Simulation summary

With DFT (r2SCAN), we obtain for Cu2IrSr [R-3m] an interband ε2 (3 eV) of 10 and an interband ε2 (5 eV) of 4.2.
Calculations on copper dialuminide [Pnma] with DFT (r2SCAN) yield an absorption of a small sphere in water (400 to 700 nm) of 7.2 μm²/μm³ and an absorption of a small sphere in water (700 to 1350 nm) of 2.5 μm²/μm³.